First-principles data

Li2Hg2In (P4/mbm); r²SCAN; mean imaginary part of the interband dielectric function from 800 to 2500 nm 51
orthorhombic HfCoSi3 (Cmmm); r²SCAN; mean imaginary part of the interband dielectric function from 800 to 2500 nm 25